DFT results

DFT (r2SCAN) predicts that a Ti–vacancy defect pair (Ti_Hf–V_Hf) in monoclinic HfO2 in P2_1/c, monoclinic (remark: Ti_Hf–v_Hf(-4) may not be converged; Ti_Hf–v_Hf can rearrange into a lower defect) has a metastable transition level above valence band (-3/-4) of 1.08 eV.